First-principles data

According to BEEF-vdW against the same mixture relaxed again, AgAs₄Ca₂Zn₃ (P3̄m1) (compare: mixture) has an energy in BEEF-vdW above the mixture of its competing phases of 48 meV per atom.
According to BEEF-vdW against the same mixture relaxed again, Ni9Sb8 (P-6m2) (compare: mixture) has an energy in BEEF-vdW above the mixture of its competing phases of 19 meV per atom.
At the BEEF-vdW against the same mixture relaxed again level, Ag₃Sc (I4/mmm) (compare: mixture) shows an energy in BEEF-vdW above the mixture of its competing phases of 34 meV per atom.
According to BEEF-vdW against the same mixture relaxed again, Ca₃Ga (Pnma) (compare: mixture) has an energy in BEEF-vdW above the mixture of its competing phases of 20 meV per atom.